Computed values

According to r2SCAN, a Sc_Y center in YPb₂SbO₆ (No. 12) (1 in 4) has a lattice constant a of 10.01 Å, a lattice constant b of 5.829 Å, a lattice constant c of 5.905 Å, a mean distance from the doped site to its 6 nearest neighbours of 2.140 Å and a change in volume per atom of -1.727 %.
According to PBEsol, a P_Sb center in Gd₄Sb₃ (gadolinium antimonide) (No. 220) (1 in 12) has a lattice constant a of 9.126 Å, a mean distance from the doped site to its 8 nearest neighbours of 3.044 Å and a change in volume per atom of -1.768 %.
At the r2SCAN level, In5AlSb6 (P3m1) shows a lattice constant a of 4.588 Å and a lattice constant c of 22.49 Å.
According to r2SCAN, an Ag_Hg center in Mg₃HgZn₂Te₆ (magnesium mercury zinc telluride) (No. 156) (1 in 4) has a lattice constant a of 4.468 Å, a lattice constant c of 22.29 Å, a mean distance from the doped site to its 4 nearest neighbours of 2.757 Å and a change in volume per atom of -0.634 %.
According to r2SCAN, a Ti_Nb center in Nb₂MoZn intermetallic (No. 123) (1 in 16) has a lattice constant a of 3.276 Å, a lattice constant c of 6.089 Å, a mean distance from the doped site to its 14 nearest neighbours of 2.942 Å and a change in volume per atom of -0.346 %.
According to r2SCAN, a Cd_Cu center in CaCuO₂ (calcium copper oxide) (No. 123) (6.25% Cd) has a lattice constant a of 3.861 Å, a lattice constant c of 3.159 Å, a mean distance from the doped site to its 4 nearest neighbours of 2.086 Å and a change in volume per atom of 1.319 %.
At the r2SCAN level, Zn₂SnTe₄ (zinc tin telluride) (No. 42) shows a lattice constant a of 8.653 Å, a lattice constant b of 8.657 Å, a lattice constant c of 12.12 Å, a density of 5.559 g/cm³, a mean distance to the nearest neighbour of 2.676 Å and a mean distance from Sn to its 4 nearest neighbours of 2.785 Å.
According to PBEsol, SnO (tin oxide) (No. 19) has a lattice constant a of 4.892 Å, a lattice constant b of 5.440 Å and a lattice constant c of 11.44 Å.